1. Ba2Sr3Ge4 (P2_1/c, #14): r²SCAN nearest neighbours (Ge–Ge) 2.49 Å, nearest neighbours (Sr–Ge) 3.23 Å, nearest neighbours (Ba–Ge) 3.40 Å
2. Hf2Zr2Co2In5 (P2/m, #10): r²SCAN nearest neighbours (Co–Co) 2.60 Å, nearest neighbours (Zr–Co) 2.61 Å, nearest neighbours (Hf–Co) 2.62 Å, nearest neighbours (Co–In) 2.78 Å, nearest neighbours (In–In) 2.96 Å
3. Ti3Rh6Al (P2_1/m, #11): r²SCAN nearest neighbours (Rh–Al) 2.48 Å, nearest neighbours (Ti–Rh) 2.48 Å
4. TbO(OH) (P21/m): r²SCAN nearest neighbours (O–H) 0.96 Å, nearest neighbours (Tb–O) 2.28 Å
5. SrVF5 (P2_1/c, #14): r2SCAN+U nearest neighbours (V–F) 1.88 Å, nearest neighbours (Sr–F) 2.45 Å
6. Zr2Rh3Zn2 (C2/m, #12): r²SCAN nearest neighbours (Rh–Zn) 2.55 Å, nearest neighbours (Zr–Rh) 2.67 Å
7. Pt2B (Pnma, #62): r²SCAN nearest neighbours (Pt–B) 2.03 Å
8. Cs4Ca3F10 (I4/mmm, #139): r²SCAN nearest neighbours (Ca–F) 2.24 Å, nearest neighbours (Cs–F) 2.97 Å
9. Ba2TbRuO6 (Fm-3m, #225): r²SCAN nearest neighbours (Ru–O) 1.96 Å, nearest neighbours (Tb–O) 2.23 Å, nearest neighbours (Ba–O) 2.96 Å
10. ordered ZrAs0.25P0.75 (R-3m, #166): r²SCAN nearest neighbours (Zr–P) 2.61 Å, nearest neighbours (Zr–As) 2.76 Å
11. ZrNb4S8 (P63/mmc): r²SCAN nearest neighbours (Nb–S) 2.46 Å, nearest neighbours (Zr–S) 2.56 Å
12. Ca2MgPt7P3 (I-4m2, #119): r²SCAN nearest neighbours (Pt–P) 2.28 Å, nearest neighbours (Mg–Pt) 2.82 Å, nearest neighbours (Pt–Pt) 2.82 Å, nearest neighbours (Ca–P) 3.03 Å
13. BaMgCdAs2 (P3m1, #156): r2SCAN+rVV10 nearest neighbours (Cd–As) 2.72 Å, nearest neighbours (Mg–As) 2.73 Å, nearest neighbours (Ba–As) 3.30 Å
14. YOsB2 (Pnma, #62): r²SCAN nearest neighbours (B–B) 1.78 Å, nearest neighbours (Os–B) 2.23 Å, nearest neighbours (Y–B) 2.61 Å
15. Fr2CoO3 (Cmcm, #63): r2SCAN+U nearest neighbours (Co–O) 1.75 Å, nearest neighbours (Fr–O) 3.05 Å
16. Ba2MoN3 (P-1, #2): r²SCAN nearest neighbours (Mo–N) 1.82 Å, nearest neighbours (Ba–N) 2.75 Å